Computed values

## Mo₃Ta (P-1), tungsten atom occupying a molybdenum lattice site (site 3 of 4), 1 of 24 replaced
MACE-MPA-0 (machine-learned potential) results
energy of substitution: 0.1 eV

## BiNiTe (Pmn2₁), cobalt atom occupying a nickel lattice site, 1 of 8 replaced
hybrid DFT (HSE06) results
energy of substitution: 0.6 eV

## GaTi₃C (C2/m), tantalum atom occupying a titanium lattice site (next to 1 C), 1 of 18 replaced
r2SCAN+rVV10 results
energy of substitution: 0.3 eV

## ordered Hg₀.₂₅Zn₀.₇₅Se₀.₂₅Te₀.₇₅ (Amm2), aluminum atom occupying a zinc lattice site (next to 1 Se and 3 Te), 1 of 12 replaced
r2SCAN+D3(BJ)-ATM results
energy of substitution: 0.8 eV

## CuKRbAs (P2₁/m), cesium atom occupying a rubidium lattice site, 1 of 8 replaced
r2SCAN+SOC results
remark: doubtful: it includes the strain energy of another functional's geometry
energy of substitution: 0.0 eV

## PdAg3 (P63/mmc), Zn substituting for Ag, 1 in 18
r2SCAN+SOC results
remark: doubtful: it includes the strain energy of another functional's geometry
energy of substitution: -0.5 eV

## Ag₂Pd₅Nb (I4/mmm), indium atom occupying a palladium lattice site (next to 4 Ag, 2 Nb and 6 Pd), 1 of 20 replaced
hybrid DFT (HSE06) results
remark: doubtful: it includes the strain energy of another functional's geometry
energy of substitution: -0.2 eV

## Y₈Ge₃TeSe₄ (R-3m), sulfur atom occupying a selenium lattice site (site 1 of 2), 1 of 8 replaced
DFT (PBEsol) results
energy of substitution: -0.6 eV

## TaWSe2Te2 (P3m1), As substituting for Se (site 2 of 4), 1 in 12
r2SCAN+rVV10+SOC results
remark: doubtful: it includes the strain energy of another functional's geometry
energy of substitution: 1.7 eV

## Ti₄MgS₈ (R-3m), nitrogen atom occupying a sulfur lattice site (3-fold site), 1 of 32 replaced
DFT (PBEsol) results
energy of substitution: 0.7 eV

## MnPd3Al4 (P4/mmm), Re substituting for Mn, 1 in 4
DFT (r2SCAN) results
remark: doubtful
energy of substitution: 0.0 eV

## Ga₃NiIr₄Y₂ (C222), zinc atom occupying a gallium lattice site (4-fold site), 1 of 9 replaced
DFT (r2SCAN) results
energy of substitution: 0.7 eV